Computed values

## MoPbF6 (I4/m, #87)
DFT-PBEsol results
magnetic moment: 0.2 Bohr magnetons per atom

## Ge2SeTe, sheet
DFT-PBEsol results
remark: without LO-TO splitting
highest optical phonon frequency at Γ: 226 1/cm

## MnAlBSnO6 (R3, #146)
r2SCANh results
largest single-site spin moment (m_max): 4.537 μB

## AgCu3Ga3 (I4mm)
r2SCAN+SOC results
density of states within about 0.2 eV of the Fermi energy: 0.267 states/eV per atom

## C2H18CdN2O12S2 (P-1, #2)
HSE06+D3(BJ) results
remark: doubtful
directionally averaged hole effective mass (harmonic mean): 3.533 m₀

## As2SSe2 (R-3m, #166), under 4 GPa
HSE06+D3(BJ) results
calculated E_gap: 0.4 eV
lab value: As2SSe2 (amorphous) at ambient pressure: optical gap 1.62 eV (298 K, photon energy where absorption coefficient is about 8 cm-1, optical transmission)

## Mg4Au3 (I4/mmm, #139), biaxially strained by +2.4% in the (110) plane
DFT-HSE06 results
calculated E_gap: 0.0 eV

## CdNa2GeS4 (I-42m, #121)
DFT-PBEsol results
formation enthalpy: -0.8 eV atom⁻¹